Simulation summary

| compound | symmetry | functional | volume [Å³ per atom] |
|---|---|---|---|
| TiSn<sub>2</sub>NbTe<sub>8</sub> | P3m1 | r²SCAN+D3(BJ) | 29.9 |